First-principles data

* orthorhombic Pb₃STeSe (space group Cmcm): PBEsol (remark: doubtful: the cell and its end members may not have kept one structure) ΔH$_{mix}$ relative to Pb$_3$SSe$_2$ (I4/mmm) and Pb$_3$STe$_2$ (I4/mmm) 15.06 meV per atom